phonons at Γ and the response to a field (r2SCAN+rVV10) predicts that CaCd2S3 [Imm2] has a static dielectric constant used in AMSET of 7.7 and an effective PO phonon energy ħω_PO of 38 meV.

phonons at Γ and the response to a field (r2SCAN+rVV10) gives monoclinic Ge2SeS2 [No. 9] a static dielectric constant used in AMSET of 9.3 and an effective PO phonon energy ħω_PO of 28 meV.

phonons at Γ and the response to a field (r2SCAN) gives orthorhombic Mg4TeSe2S [No. 31] (temperature: 600, bands: hse06, carriers: holes, doping: 19) a static dielectric constant used in AMSET of 7.0 and an effective PO phonon energy ħω_PO of 42 meV.

phonons at Γ and the response to a field (r2SCAN+rVV10) gives rhombohedral ordered Mg2Ge0.5Si0.5 [No. 166] (temperature: 300, bands: hse06, carriers: electrons, doping: 19) a static dielectric constant used in AMSET of 19.4 and an effective PO phonon energy ħω_PO of 38 meV.

phonons at Γ and the response to a field (r2SCAN+rVV10) gives tetragonal ScIn3S6 [No. 141] (temperature: 900, bands: hse06, carriers: holes, doping: 19) a static dielectric constant used in AMSET of 13.0 and an effective PO phonon energy ħω_PO of 38 meV.

phonons at Γ and the response to a field (r2SCAN) predicts that wurtzite-derived Mg2SbN3 [No. 36] has a static dielectric constant used in AMSET of 8.9 and an effective PO phonon energy ħω_PO of 83 meV.

phonons at Γ and the response to a field (r2SCAN+rVV10) gives monoclinic SnSi2Te6 [No. 15] a static dielectric constant used in AMSET of 12.7 and an effective PO phonon energy ħω_PO of 13 meV.

phonons at Γ and the response to a field (r2SCAN+rVV10) predicts that rhombohedral ordered Mg0.8Zn0.2Se [No. 160] has a static dielectric constant used in AMSET of 7.2 and an effective PO phonon energy ħω_PO of 38 meV.

phonons at Γ and the response to a field (r2SCAN) gives orthorhombic AlSiCN [No. 31] (temperature: 600, bands: hse06, carriers: holes, doping: 19) a static dielectric constant used in AMSET of 9.5 and an effective PO phonon energy ħω_PO of 114 meV.

phonons at Γ and the response to a field (r2SCAN+rVV10) gives lapieite (CuNiSbS3) a static dielectric constant used in AMSET of 28.2 and an effective PO phonon energy ħω_PO of 16 meV.

phonons at Γ and the response to a field (r2SCAN+rVV10) predicts that monoclinic AgZnInS3 [No. 8] has a static dielectric constant used in AMSET of 9.3 and an effective PO phonon energy ħω_PO of 35 meV.

phonons at Γ and the response to a field (r2SCAN) gives rhombohedral Ba4TiO6 [No. 167] a static dielectric constant used in AMSET of 41.1 and an effective PO phonon energy ħω_PO of 56 meV.

phonons at Γ and the response to a field (r2SCAN+rVV10) predicts that tetragonal Al2SbSe4 [No. 126] has a static dielectric constant used in AMSET of 18.6 and an effective PO phonon energy ħω_PO of 25 meV.

phonons at Γ and the response to a field (r2SCAN+rVV10) gives rhombohedral CaBi2Se4 [No. 166] (temperature: 900, carriers: electrons, doping: 19) a static dielectric constant used in AMSET of 33.3 and an effective PO phonon energy ħω_PO of 21 meV.

phonons at Γ and the response to a field (r2SCAN+rVV10) predicts that Cd4BeIn2Te8 [I-4m2] (temperature: 300, bands: hse06, carriers: electrons, doping: 19) has a static dielectric constant used in AMSET of 11.6 and an effective PO phonon energy ħω_PO of 17 meV.

phonons at Γ and the response to a field (r2SCAN+rVV10) gives Ca2SiSe4 [Pnma] a static dielectric constant used in AMSET of 8.2 and an effective PO phonon energy ħω_PO of 31 meV.

phonons at Γ and the response to a field (r2SCAN+rVV10) gives Cd4TeSe3 [I-42m] (temperature: 300, bands: hse06, carriers: electrons, doping: 19) a static dielectric constant used in AMSET of 10.1 and an effective PO phonon energy ħω_PO of 24 meV.

phonons at Γ and the response to a field (r2SCAN+rVV10) gives tetragonal ordered Mg0.5Cd0.5Se [No. 115] a static dielectric constant used in AMSET of 8.0 and an effective PO phonon energy ħω_PO of 29 meV.

phonons at Γ and the response to a field (r2SCAN) predicts that Th3PN3 [R-3] has a static dielectric constant used in AMSET of 22.8 and an effective PO phonon energy ħω_PO of 55 meV.

phonons at Γ and the response to a field (r2SCAN+rVV10) gives GaAlAsP [R3m] a static dielectric constant used in AMSET of 11.0 and an effective PO phonon energy ħω_PO of 47 meV.

phonons at Γ and the response to a field (r2SCAN) predicts that tetragonal Cu2BeSiS4 [No. 121] has a static dielectric constant used in AMSET of 8.6 and an effective PO phonon energy ħω_PO of 61 meV.

phonons at Γ and the response to a field (r2SCAN+rVV10) gives cubic Zn3BeTe4 [No. 215] (temperature: 900, carriers: electrons, doping: 19) a static dielectric constant used in AMSET of 9.8 and an effective PO phonon energy ħω_PO of 28 meV.

phonons at Γ and the response to a field (r2SCAN) predicts that wurtzite-stannite CZGS [No. 31] (temperature: 600, bands: hse06, carriers: holes, doping: 19) has a static dielectric constant used in AMSET of 9.8 and an effective PO phonon energy ħω_PO of 36 meV.

phonons at Γ and the response to a field (r2SCAN+rVV10) gives trigonal ZrSnSe4 [No. 164] (temperature: 600, bands: hse06, carriers: electrons, doping: 19) a static dielectric constant used in AMSET of 27.5 and an effective PO phonon energy ħω_PO of 27 meV.